Simulation summary

1. substitutional B–Sc pair on Al sites at the 180° (21-30) domain wall of wurtzite AlN, an IDB* with a kink every 2½ cells, whose step moves those kinks, charge 0, defect at (0.333, 0.667, 0) and (-0.667, -0.333, 0) of the non-polar parent's cell, one defect per 82 Å² of wall: PBEsol on r²SCAN+rVV10 geometries (remark: not checked against measurements) binding energy of the defect to the domain wall, positive for attraction 0.240 eV, energy difference between the two domains (absolute value) 0.000 eV